## RuAl (Pm-3m), step edge parallel to [1-11] between (110) terraces, no reconstruction, monolayer-high, from the (5 4 -1) vicinal surface with 10.9 Å wide terraces
GGA-PBEsol results
relaxation-induced lowering of the step energy E_step per repeat unit along the edge: 190 meV
number of missing neighbors within 3.09 Å per step period, in excess of those of the terraces: 4
unit cell length along the step edge: 5.16 angstrom
step height: 2.11 angstrom

## Ru (P63/mmc), step along [1-210] (that of faces tilted towards (10-10)) on the (10-11) surface, unreconstructed, terrace ending in a close pair of planes, one layer high, from the vicinal (20-21) surface with terraces 8.5 Å wide, second lowest-energy edge termination in PBEsol, whose least coordinated atom is Ru with 6 neighbours
GGA-PBEsol results
relaxation-induced lowering of the step energy E_step per repeat unit along the edge: 80 meV
number of missing neighbors within 3.15 Å per step period, in excess of those of the terraces: 2.62
unit cell length along the step edge: 2.69 angstrom
step height: 2.04 angstrom

## NiAl (Pm-3m), surface step running in the [010] direction on the (100) facet with aluminum termination, stepped (301) surface, terraces 8.6 Å across, non-reconstructed one-layer step, edge termination of second-lowest PBEsol formation energy with chemical potentials halfway between their limits, most undercoordinated atom Al (6 neighbors), Al-enriched by 0.5 atoms per repeat length compared with bulk and terraces
GGA-PBEsol results
remark: may include a rearrangement that the flat terrace's cell can't make
relaxation-induced lowering of the step energy E_step per repeat unit along the edge: 106 meV

## CoSi2, open [11-2] step on the (111) surface, fluorite phase, stoichiometric monolayer step from vicinal (375), unreconstructed 9.4 Å terraces topped by an intact Si-Co-Si triple layer, edge termination ranked second in stability by PBEsol at the middle of the chemical potential range, its most undercoordinated atom Si with 5 neighbors
GGA-PBEsol results
relaxation-induced lowering of the step energy E_step per repeat unit along the edge: 115 meV
number of missing neighbors within 2.76 Å per step period, in excess of those of the terraces: 4
unit cell length along the step edge: 6.51 angstrom
step height: 3.07 angstrom

## Mo (Im-3m), step along [0-11] (that of faces tilted towards (100)) on the (211) surface, unreconstructed, one layer high, from the vicinal (833) surface with terraces 9.9 Å wide
GGA-PBEsol results
relaxation-induced lowering of the step energy E_step per repeat unit along the edge: 71 meV
number of missing neighbors within 3.25 Å per step period, in excess of those of the terraces: 0.67
unit cell length along the step edge: 4.42 angstrom
step height: 1.28 angstrom

## Ta (Im-3m), step edge parallel to [1-10] between (110) terraces, no reconstruction, monolayer-high, from the (5 5 -2) vicinal surface with 8.2 Å wide terraces
GGA-PBEsol results
relaxation-induced lowering of the step energy E_step per repeat unit along the edge: 433 meV
number of missing neighbors within 3.41 Å per step period, in excess of those of the terraces: 4
unit cell length along the step edge: 4.64 angstrom
step height: 2.32 angstrom

## WSi2, step edge parallel to [1-11] between (110) terraces, C11b structure, unreconstructed, one layer high, from the vicinal (3 2 -1) surface with terraces 9.8 Å wide, third lowest-energy edge termination in PBEsol at midway chemical potentials, whose least coordinated atom is W with 5 neighbours, with 1 fewer Si atom per period than the crystal and its terraces would have
GGA-PBEsol results
relaxation-induced lowering of the step energy E_step per repeat unit along the edge: 215 meV
number of missing neighbors within 3.13 Å per step period, in excess of those of the terraces: 4
unit cell length along the step edge: 4.52 angstrom
step height: 2.27 angstrom